Computed values

crystal; case; theory; remark; result
Cp(ads) + O(ads) → cyclo[CCHCHCHCH](ads) + OH(ads) on the Mo(110) surface; -; r²SCAN+rVV10//rev-vdW-DF2; not checked against measurements; reaction energy with each species adsorbed separately 0.76 eV
the reaction cyclo[C(CF3)CHC(CF3)OSiHO]* → cyclo[C(CF3)CHC(CF3)OSiO]* + H* on Ir(211); -; optB88-vdW//rev-vdW-DF2; not checked against measurements; reaction energy with each species adsorbed separately -0.55 eV
clean Ru(0001); "reaction HfCpCl3 → Hf(C5H5)Cl2* + Cl* (HfCpCl3 = trichloro(cyclopentadienyl)hafnium) at a full inhibitor layer of aniline (bound by aniline → C6H6N* + ½ H2; 1.9 per nm²), 1.57 nm² cell"; r²SCAN+rVV10; "not checked against measurements; the inhibitors move aside, over an unknown barrier"; E(adsorbed products) − E(separated reactants) -1.21 eV
amorphous SiO2 with 4.1 OH per nm²; "reaction [C2H3O2]* + Ru(EtCp)(NC4H4) → EtCp* + [C2H3O2]Ru(NC4H4) (Ru(EtCp)(NC4H4) = (ethylcyclopentadienyl)(pyrrolyl)ruthenium) at a full inhibitor layer of acetic acid (bound by AcOH + OH* → C2H3O2* + H2O; 3.4 per nm²), 1.45 nm² cell"; ωB97M-V//r²SCAN+rVV10; "not checked against measurements; one patch of a glass that a learned potential made; the by-product is still bonded; the slab has a lower form"; energy change on going from the separated reactants to an intermediate that retains the by-product 1.50 eV
the reaction SiCl2OC(CH3)(CHC(CH3)(O))* → SiClOC(CH3)(CHC(CH3)(O))* + Cl* on Si-terminated NiSi2(111); -; r²SCAN+rVV10//rev-vdW-DF2; not checked against measurements; reaction energy with each species adsorbed separately -0.07 eV
dissociation of adsorbed MoBr4 into MoBr3* and Br* on Si-terminated t-MoSi2(112) (tetragonal); -; r²SCAN+rVV10//rev-vdW-DF2; this method puts whole depositions too far uphill; reaction energy with each species adsorbed separately -2.07 eV
bare Cu(111); "reaction [C4H9N]H* + RuO4 → [C4H9N]ORuO2(OH)* at a full inhibitor layer of butylamine (bound by BuNH2 → C4H10N* + ½ H2; 6.1 per nm²), 1.48 nm² cell"; r²SCAN+rVV10; not checked against measurements; E(adsorbed products) − E(separated reactants) -1.22 eV